Simulation summary

According to rev-vdW-DF2, ScOs2 (space group P63/mmc) has an E_form of -0.38 eV atom⁻¹. At the DFT-PBE level, gamma-CuI shows a maximum phonon frequency at Γ with the non-analytical term correction of 138 cm^-1 and a long-wavelength LO phonon frequency ω_LO of 138 cm^-1. As measured, it has a zone-centre LO phonon of 151 cm⁻¹ (zincblende, 40 K). At the revPBE+D3 level, half-Heusler CoTiSb shows a calculated lowest direct bandgap of 1.85 eV. At the r2SCANh level, Cs5P5Se12 (space group P-4, tetragonal) (on the r2SCAN+rVV10 structure) shows a calculated lowest direct bandgap of 2.43 eV. Experimentally, it has an optical gap of 2.17 eV (approximate, absorption edge).